Computed values

decomposition of NH3* to NH2* + H* over Ir(111) in the presence of coadsorbed cyclopentadienyl (Cp) at 1.2 nm⁻², 1.61 nm² surface supercell / harmonic transition-state theory on RPBE//rev-vdW-DF2 (remark: any barrier to entering the layer is left out) / log₁₀ of the reaction probability per gas-surface collision at 300 °C, without blocking by the layer -9.1